We ran r²SCAN on ZnAu2Ag3 in Cmmm, #65 and found that its formation energy is -0.09 eV/atom.

We ran r²SCAN on AuCo4Sc5 in P4/mmm, #123 and found that its formation energy is -0.42 eV/atom.

When MgNiIn4 in Cmcm is calculated with r²SCAN, the formation energy is -0.11 eV/atom.

We ran r²SCAN on AlIn2Pt2RhZr3 in Amm2, #38 and found that its formation energy is -0.95 eV/atom.

We ran r2SCAN+rVV10 on La4SbTeSe2 in Imma, #74 and found that its formation energy is -1.98 eV/atom.

When AlFe10B3 in Fm-3m, #225 is calculated with r²SCAN, the formation energy is -0.12 eV/atom.

When GaZn2MgBa in Imm2, #44 is calculated with r²SCAN, the formation energy is -0.27 eV/atom.

When RbPuO5P in C2/c, #15 is calculated with r²SCAN, the formation energy is -2.83 eV/atom.

When InTa2B in P6_3/mmc, #194 is calculated with r²SCAN, the formation energy is -0.46 eV/atom.

When Be9Ta2Ti in R-3m, #166 is calculated with r²SCAN, the formation energy is -0.24 eV/atom.

We ran r²SCAN on RhLa2Ge in Amm2, #38 and found that its formation energy is -0.85 eV/atom.

When Mo3SnN in Pm-3m is calculated with r²SCAN, the formation energy is -0.09 eV/atom.

When Pt8RhY3 in R3m, #160 is calculated with r²SCAN, the formation energy is -0.92 eV/atom.

We ran r²SCAN on SnCdLaH in P4/nmm, #129 and found that its formation energy is -0.65 eV/atom.

We ran r2SCAN+rVV10 on GaTlFr2Cl6 in Fm-3m, #225 and found that its formation energy is -1.77 eV/atom.

When C9H6CoN8O2 in C2, #5 is calculated with r2SCAN+rVV10, the formation energy is 0.08 eV/atom.

We ran r²SCAN on CoFeSrSi2 in I-4m2, #119 and found that its formation energy is -0.34 eV/atom.

We ran r²SCAN on LuBaLiS3 in Cmcm, #63 and found that its formation energy is -2.23 eV/atom.

When GaRhRuSi in F-43m, #216 is calculated with r²SCAN, the formation energy is -0.61 eV/atom.

We ran r2SCAN+U on VAlAc2O6 in C2/m, #12 and found that its formation energy is -3.47 eV/atom.

When Y3O8Se2Cl in Pnma, #62 is calculated with r²SCAN, the formation energy is -2.59 eV/atom.

We ran r2SCAN+rVV10 on BeH2Br2 in C2/c and found that its formation energy is -0.67 eV/atom.

We ran r²SCAN on Ni9AlGe2 in P4/mmm and found that its formation energy is -0.30 eV/atom.

When Na2BaPbCl6 in R3 is calculated with r2SCAN+rVV10, the formation energy is -2.14 eV/atom.

We ran r²SCAN on double perovskite Ba2LiIO6 and found that its formation energy is -2.02 eV/atom.

When Pd3TiLa2Ge4 in P-4m2, #115 is calculated with r²SCAN, the formation energy is -0.86 eV/atom.

We ran r²SCAN on SnLuSbO6 in P312, #149 and found that its formation energy is -2.33 eV/atom.

When AlOsNbLi in F-43m, #216 is calculated with r²SCAN, the formation energy is -0.41 eV/atom.

We ran r²SCAN on Pd2NiSc4 in R-3m, #166 and found that its formation energy is -0.61 eV/atom.

We ran r²SCAN on Cu2IrSr in R3m, #160 and found that its formation energy is -0.10 eV/atom.

We ran r²SCAN on Hg4BaCs in P6/mmm, #191 and found that its formation energy is -0.43 eV/atom.

We ran r2SCAN+rVV10 on Ga2RaPo4 in I422, #97 and found that its formation energy is -0.67 eV/atom.